Simulation summary

[r2SCAN+D3(BJ)] Ti4Ta4TeSe3 (I4mm), on the lattice of Hf4Ta4TeSe3 (remark: doubtful): bulk elastic modulus = 38 GPa